{"compound": "Nb3N", "space_group": "Pnma", "system": "dilute Si solute", "method": "r²SCAN", "heat of solution of Si on N's site [eV]": 1.72, "heat of solution of Si on N's site at saturation [eV]": 3.69, "change of volume by one atom of Si on N's site [Å³]": 11.6}
{"compound": "InHf3N2", "space_group": "P63/mmc", "system": "dilute Si solute", "method": "r²SCAN", "heat of solution of Si on N's site [eV]": 1.40, "heat of solution of Si on N's site at saturation [eV]": 2.86, "change of volume by one atom of Si on N's site [Å³]": 15.9}